{"compound": "SiO2-covered Si(001) (model #3)", "system": "Si atom (bonded to 4 Si at 2.35 to 2.36 Å; 8.8 Å into the Si from the interface) in a stack", "method": "r²SCAN ΔSCF on HSE06 geometries", "remark": "atoms' shifts narrowly missed their lab check; one small model of the interface; the frozen core made Si's shifts 12% too large in test molecules", "silicon 2p binding energy minus its average over the interior of the Si layer [eV]": -0.01}
{"compound": "diamond cubic Si", "system": "substitutional As impurity paired with a substitutional As impurity, charge 0, atom: Si with 3 Si at 2.34 to 2.36 Å and 1 As at 2.40 Å, 2.4 Å from the defect", "method": "HSE06 ΔSCF on r²SCAN geometries", "remark": "such values missed their lab check; one k-point can split like atoms by about 0.3 eV; the frozen core may make Si's shifts 10 to 20% too large", "ΔBE(Si 2p) vs. defect-free bulk [eV]": 0.24}
{"compound": "SiO2 layer on the 4H-SiC(11-20) surface", "system": "Si atom (bonded to 4 O at 1.58 to 1.66 Å; 1.7 Å into the amorphous SiO2 from the interface) in a stack", "method": "r²SCAN ΔSCF on HSE06 geometries", "remark": "atoms' shifts narrowly missed their lab check; one small model of the interface; the frozen core made Si's shifts 12% too large in test molecules; includes this model's interface dipole", "core-level shift (CLS) of Si 2p from its mean binding energy at interior sites of the 4H-SiC [eV]": 2.08}